Calculated properties

## gas-phase reaction AlH2(iBu) → AlH + isobutane
transition-state theory on ωB97M(2)//PBE0-D3(BJ) results
remark: not checked against measurements
log10 of the HPL rate constant k∞ in s⁻¹ at 200 °C: -20.5
log10 of the HPL rate constant k∞ in s⁻¹ at 300 °C: -14.5
log10 of the HPL rate constant k∞ in s⁻¹ at 400 °C: -10.2

## the gas-phase reaction GaH2(OMe) → GaH + MeOH
transition-state theory on CCSD(T)//PBE0-D3(BJ) results
remark: not checked against measurements
log10 of the HPL rate constant k∞ in s⁻¹ at 200 °C: -12.2
log10 of the HPL rate constant k∞ in s⁻¹ at 300 °C: -7.7
log10 of the HPL rate constant k∞ in s⁻¹ at 400 °C: -4.5

## the gas-phase reaction In(OtBu)3 → In(OH)(OtBu)2 + Me2C=CH2
transition-state theory on PBE0-D3(BJ) results
remark: not checked against measurements
log10 of the HPL rate constant k∞ in s⁻¹ at 200 °C: -11.8
log10 of the HPL rate constant k∞ in s⁻¹ at 300 °C: -7.1
log10 of the HPL rate constant k∞ in s⁻¹ at 400 °C: -3.8

## the gas-phase reaction HfCl3(NHMe) → HfHCl3 + HN=CH2
transition-state theory on PBE0-D3(BJ) results
remark: not checked against measurements; the saddle lies below the separated products
log10 of the HPL rate constant k∞ in s⁻¹ at 200 °C: -9.5
log10 of the HPL rate constant k∞ in s⁻¹ at 300 °C: -5.1
log10 of the HPL rate constant k∞ in s⁻¹ at 400 °C: -2.4

## gas-phase reaction AlH2(OMe) → AlH + MeOH
transition-state theory on r²SCAN-D4//PBE0-D3(BJ) results
remark: not checked against measurements
log10 of the HPL rate constant k∞ in s⁻¹ at 200 °C: -17.5
log10 of the HPL rate constant k∞ in s⁻¹ at 300 °C: -12.0
log10 of the HPL rate constant k∞ in s⁻¹ at 400 °C: -8.2

## gas-phase reaction SiH3(vinyl) → SiH2 + C2H4
transition-state theory on ωB97M(2)//PBE0-D3(BJ) results
remark: not checked against measurements
log10 of the HPL rate constant k∞ in s⁻¹ at 200 °C: -18.4
log10 of the HPL rate constant k∞ in s⁻¹ at 300 °C: -12.8
log10 of the HPL rate constant k∞ in s⁻¹ at 400 °C: -8.8

## the gas-phase reaction InMe2(NiPr2) → InHMe2 + iPrN=CMe2
transition-state theory on PBE0-D3(BJ) results
remark: not checked against measurements
log10 of the HPL rate constant k∞ in s⁻¹ at 200 °C: -0.3
log10 of the HPL rate constant k∞ in s⁻¹ at 300 °C: 2.1
log10 of the HPL rate constant k∞ in s⁻¹ at 400 °C: 3.8

## gas-phase reaction SiH3(iBu) → SiH2 + isobutane
transition-state theory on r²SCAN-D4//PBE0-D3(BJ) results
remark: not checked against measurements
log10 of the HPL rate constant k∞ in s⁻¹ at 200 °C: -16.7
log10 of the HPL rate constant k∞ in s⁻¹ at 300 °C: -11.4
log10 of the HPL rate constant k∞ in s⁻¹ at 400 °C: -7.7

## the gas-phase reaction SbH2Br → SbH + HBr
transition-state theory on CCSD(T)//PBE0-D3(BJ) results
remark: not checked against measurements; the products need a change of spin
log10 of the HPL rate constant k∞ in s⁻¹ at 200 °C: -10.0
log10 of the HPL rate constant k∞ in s⁻¹ at 300 °C: -5.8
log10 of the HPL rate constant k∞ in s⁻¹ at 400 °C: -2.9

## gas-phase reaction In(tBu)3 → InH(tBu)2 + Me2C=CH2
transition-state theory on ωB97M(2)//PBE0-D3(BJ) results
remark: not checked against measurements
log10 of the HPL rate constant k∞ in s⁻¹ at 200 °C: -4.2
log10 of the HPL rate constant k∞ in s⁻¹ at 300 °C: -1.2
log10 of the HPL rate constant k∞ in s⁻¹ at 400 °C: 0.9

## gas-phase reaction BMe2(NiPr2) → BMe2(NHiPr) + propene
transition-state theory on ωB97M-V//PBE0-D3(BJ) results
remark: not checked against measurements
log10 of the HPL rate constant k∞ in s⁻¹ at 200 °C: -23.3
log10 of the HPL rate constant k∞ in s⁻¹ at 300 °C: -16.7
log10 of the HPL rate constant k∞ in s⁻¹ at 400 °C: -12.1

## gas-phase reaction GeH3(OtBu) → GeH3(OH) + Me2C=CH2
transition-state theory on r²SCAN-D4//PBE0-D3(BJ) results
remark: not checked against measurements
log10 of the HPL rate constant k∞ in s⁻¹ at 200 °C: -10.1
log10 of the HPL rate constant k∞ in s⁻¹ at 300 °C: -5.9
log10 of the HPL rate constant k∞ in s⁻¹ at 400 °C: -2.9